{"compound": "ScInGa2Al4N8", "space_group": "I4mm", "method": "GGA-PBE", "remark": "doubtful: the cell and its end members may not have kept one structure", "energy of mixing from ScGaAl2N4 and InGaAl2N4 in the P4mm structure [meV/atom]": 14.81}
{"compound": "In3NP2", "space_group": "P3m1", "system": "(11-20) surface, 5.9 Å film", "method": "HSE", "ionization energy [eV]": 5.59}